CoCuTi (space group Imma) by PBEsol => cell volume per atom 12.3 Å³/atom
La2ScAlO6 (space group C2/m), +1.5% biaxial strain in the (100) plane by HSE06 => calculated Eg (direct) 5.380 eV
GdNaO2 (space group I4_1/amd) by PBE => a 4.677 Å, lattice parameter c 10.63 Å, ρ_calc 6.061 g/cc, average nearest-neighbor distance 2.342 Å, smallest first-neighbour distance of oxygen 2.336 Å, maximum first-shell O–neighbour separation r_max 2.361 Å; vs experiment: a = 4.66, c = 10.53 Å (α-LiFeO2 type)
PtS2Se2Zr, sheet by r2SCAN => effective mass of electrons 0.40 m0
tetragonal LaOCl (space group P4/nmm), +4.5% biaxial strain in the (100) plane by WC => calculated Eg (direct) 4.056 eV
rutile titanium dioxide, shear strain of +4.5% between the [100] and [001] directions by PBEsol => direction-averaged optical dielectric constant 7.985, zero-frequency electronic refractive index (directional average) 2.826; vs experiment: unstrained TiO2 (rutile, P42/mnm): electronic permittivity 7 (single crystal, direction not clearly stated), refractive index 2.9 (larger of the two principal indices)
1:2 ordered perovskite barium magnesium niobate, uniaxial [0001] strain of -3.6% by r2SCAN => effective mass of electrons 0.76 m0
CdTe3Zn2 (space group P6_3mc) by HSE06@PBE => calculated Eg 1.73 eV
Mg2Zn2Se3Te (space group P3m1) by PET-MAD-S 1.6 (machine-learned potential) => cell volume per atom 26.1 Å³/atom
LiNaSe4V2 (space group P2/m) by PBEsol => cell volume per atom 19.2 Å³/atom
PdV3Zn8 (space group P4/mmm) by PBE (remark: not the ground state; doubtful) => a 3.828 Å, lattice parameter c 11.69 Å, ρ_calc 7.585 g/cc, average nearest-neighbor distance 2.706 Å
Pt2Au2CdGe (space group P-6m2) by PBE => cell volume per atom 17.4 Å³/atom
ordered In0.5Al0.5N (space group P3m1) by PBE => directionally averaged hole effective mass (harmonic mean) 0.425 m0
AlGaIn2O6 (space group R3) by PBE => a 5.265 Å, lattice parameter c 13.80 Å, ρ_calc 6.353 g/cc, average nearest-neighbor distance 1.976 Å, smallest first-neighbour distance of oxygen 1.906 Å, maximum first-shell O–neighbour separation r_max 2.290 Å
Ba2HfO6Zr (space group P4/mmm), under 3 GPa by vdW-DF => effective mass of electrons 0.50 m0
Sr3CoC7 (space group Cmcm) by PBE => net magnetic moment μ 0.12 μ_B/atom